DFT results

According to r2SCAN+rVV10, C9H14BrCl3 (P-1) has an effective electron mass at 13° to the a direction of 3.4 m0, an electron effective mass me* at 16° to [011] of 4.0 m0 and an electron effective mass me* at 20° to [01−1] of 13 m0.